| compound | symmetry | method | result |
|---|---|---|---|
| IrAuSn4 | P4/mmm | r2SCAN meta-GGA | DOS near EF (about ±0.2 eV) 0.338 states/eV per atom; intraband plasma frequency ωp (isotropic average) 5.156 eV; ħω_p,ab 4.889 eV; Drude plasma frequency for light polarized along c 5.653 eV; directionally averaged resistivity–mean free path product 16.15 10⁻¹⁶ Ω m²; ab-plane ρ × λ 17.91 10⁻¹⁶ Ω m² |
| PdCoB2 | Amm2, no. 38 | rMS-RPBEl | DOS near EF (about ±0.2 eV) 0.480 states/eV per atom; mean magnitude of the group velocity on the Fermi surface 3.716 10⁵ m/s |